Q: What does r2SCAN give for N6 Ti3 W1 (P3̄)?
A: The energy of formation is -1.24 eV per atom.

Q: What does r2SCAN give for Ag2 O4 Ru1 Zn1 (P1̄) (remark: the magnetic order is undecided)?
A: The largest atomic moment is 0.75 μB and the magnetisation is 0.00 T.

Task: estimate the r2SCAN+rVV10 result for CuMg3SbF5 (P21).
Answer: volume 13.3 Å³ per atom

Q: What does r2SCAN give for Fe3 Mo4 Si5 (Amm2) (non-spin-polarized)?
A: The density is 7.83 g/cm³, the cohesive energy is 5.27 eV/atom and the states at Fermi level is 0.433 per eV per atom.

Task: estimate the r2SCAN result for Sr3MgGeP4 (Pnna).
Answer: volume 26.6 Å³ per atom

Task: estimate the r2SCAN+rVV10 result for As2 Hf1 Ni1 (P4/nmm).
Answer: volume 15.8 Å³ per atom

Task: estimate the r2SCAN result for Al2 Ga1 Ir4 (I4/mmm).
Answer: shear modulus 116 GPa and Young's modulus 302 GPa

Task: estimate the r2SCAN result for WMn2B4 (Immm).
Answer: net moment 0.60 μB per atom